Computed values

## monoclinic CaGa₂O₄ (P2₁, #4)
DFT (PBEsol) results
formation energy: -2.28 eV per atom

## hexagonal CaYB₄ (P6/mmm, #191)
r2SCAN meta-GGA results
volume: 12.2 Å³ per atom